DFT results

Q: What does rev-vdW-DF2 give for CH3N(CH3)CH2CH2NCH2 on Co/Si-terminated CoSi2(110) (remark: this method missed its lab check)?
A: The E_ads (negative if bound) is -2.61 eV and the formation energy taking CH4(g), NH3(g) and H2(g) as reference states is 3.58 eV.

Q: What does RPBE//rev-vdW-DF2 give for MoCl5 on Si-terminated Mo3Si(110) with 8.9 preadsorbed Si atoms per nm² (1.35 nm² cell) (remark: the same calculation in rev-vdW-DF2 missed its lab check on clean surfaces; it may split as it lands)?
A: The E_ads (negative if bound) is -1.45 eV and the adsorption energy penalty vs. the clean surface (positive = weaker binding) is 0.57 eV.